DFT results

[r²SCAN+rVV10] Ho2LaNa3Se6 (space group C2/m, No. 12): ΔEf = -1.99 eV per atom
[r2SCAN] Cs2KNa2O6Re (space group C2/m, No. 12): ΔEf = -1.79 eV per atom
[r2SCAN] BaGe2NiRu (space group I-4m2, No. 119): ΔEf = -0.52 eV per atom
[r2SCAN] Al5PdSc6 (space group Cmmm, No. 65): ΔEf = -0.52 eV per atom
[r2SCAN] CoPd3Pt4 (space group I4/mmm, No. 139): ΔEf = -0.08 eV per atom
[r²SCAN+rVV10] C15H9ClO2 (space group P-1): ΔEf = -0.13 eV per atom
[r2SCAN] NPtTa3 (space group P2_1/m, No. 11): ΔEf = -0.80 eV per atom
[r2SCAN] CaMgSn (space group P-62m): ΔEf = -0.65 eV per atom